Computed values

Be3Fe (P-4m2); DFT-r2SCAN; net moment: 0.00 μB/atom
CaICl (P3m1); r2SCAN+rVV10; net moment: 0.00 μB/atom
KVMoF6 (Pmmm); r2SCAN+U; net moment: 0.00 μB/atom
Al3LuSe6 (P-31c); DFT-r2SCAN; net moment: 0.00 μB/atom
SrSiF6 (R-3m); DFT-HSE06; net moment: 0.00 μB/atom
β-Cr2N (P-31m); DFT-PBE; net moment: 0.00 μB/atom
Na4SnO3 (P-1); DFT-PBE; net moment: 0.00 μB/atom
Al3FeMg2S8 (Imm2); DFT-r2SCAN; net moment: 0.00 μB/atom
Sn3RhCo2 (Cmmm); DFT-r2SCAN; net moment: 0.00 μB/atom
V2OTe2 (I4/mmm); DFT-r2SCAN; net moment: 0.00 μB/atom
VNa2F4 (Cmmm); r2SCAN+U; net moment: 0.00 μB/atom
LaSeCl (Pnma); r2SCAN+D3; net moment: 0.00 μB/atom
Fe5U3Ge2 (P4/mmm); DFT-r2SCAN; net moment: 1.47 μB/atom
MgY4O4S3 (R-3m); DFT-r2SCAN; net moment: 0.00 μB/atom
Fe3KO4 (I-42d); r2SCAN+U; net moment: 0.00 μB/atom
Mo3TeSe3 (R-3); r2SCAN+rVV10; net moment: 0.00 μB/atom